compound; case; method; remark; result
Sn in place of one Si atom in the top plane of the Si-terminated IrSi(011) surface; axes b < a < c; RPBE on rescaled rev-vdW-DF2 geometries; the same calculation in rev-vdW-DF2 missed its lab check on pure metals; substitution energy referenced to solid α-Sn and solid Si 0.37 eV
Al replacing one Rh atom at a depth of 0.5 Å in Si-terminated RhSi(011) (MnP structure); axes b < a < c; rev-vdW-DF2; this method missed its lab check on pure metals; "E_f(Al_Rh) with respect to solid Al and Rh 1.35 eV; energy of the impurity at this site relative to the same kind of site 3.3 Å deep (negative means more stable here) -0.05 eV"
Si-terminated PtSi(011) slab with Zn substituted at one Si site 5.1 Å below the surface; axes b < a < c; r2SCAN+rVV10 on rescaled rev-vdW-DF2 geometries; the same calculation in rev-vdW-DF2 missed its lab check on pure metals; E_f(Zn_Si) with respect to solid Zn and Si -0.21 eV
substitutional F at the Ni site 0.2 Å below the Al/Ni-terminated NiAl(110) surface; F relaxes off the site; RPBE on rescaled rev-vdW-DF2 geometries; the same calculation in rev-vdW-DF2 missed its lab check on pure metals; "formation energy of substitutional F on the Ni site, with μ_F from gas-phase HF − ½ H2 and μ_Ni from ferromagnetic bulk Ni -0.18 eV; energy of the impurity at this site relative to the same kind of site 4.2 Å deep (negative means more stable here) -2.26 eV"
F_Pd in Pd(100) (site depth 1.9 Å); -; rev-vdW-DF2; "this method missed its lab check on pure metals; metastable, as the impurity lies over 1 eV lower away from the site"; "formation energy of substitutional F on the Pd site relative to HF(g) − 1/2 H2(g) and Pd(s) 2.70 eV; energy of the impurity at this site relative to the same kind of site 3.9 Å deep (negative means more stable here) 0.06 eV"
N in place of one Al atom 4.7 Å below the Al(111) surface; N relaxes off the site; r2SCAN+rVV10 on rescaled rev-vdW-DF2 geometries; the same calculation in rev-vdW-DF2 missed its lab check on pure metals; E_form(N_Al) with respect to NH3(g) − 3/2 H2(g) and solid Al 1.15 eV
Ni-doped W(110) (one substitutional Ni in the topmost layer); -; rev-vdW-DF2; this method missed its lab check on pure metals; "energy of substituting an atom from ferromagnetic solid nickel for tungsten, with the removed atom going to solid tungsten 0.05 eV; energy of the impurity at this site relative to the same kind of site 4.4 Å deep (negative means more stable here) -1.02 eV"
O_Ti defect 1.0 Å beneath the Si-terminated (111) surface of C54-TiSi2; axes a < b < c, O relaxes off the site; BEEF-vdW on rescaled rev-vdW-DF2 geometries; "the same calculation in rev-vdW-DF2 missed its lab check on pure metals; the clean surface is partly reconstructed"; "substitutional formation energy E_f (μ_O from gaseous H2O minus H2, μ_Ti from bulk solid Ti) 1.30 eV; energy of the impurity at this site relative to the same kind of site 4.7 Å deep (negative means more stable here) -2.40 eV"